Within r²SCAN+rVV10, CuScTi2S6 (copper scandium titanium sulfide) (space group P-31m, trigonal) is found to have a formation energy of -1.48 eV atom⁻¹.
Within DFT-r2SCAN, LiMgTi4Pd4 intermetallic (space group P4/mmm, tetragonal) is found to have a G of 50.1 GPa and a tensile modulus of 132 GPa.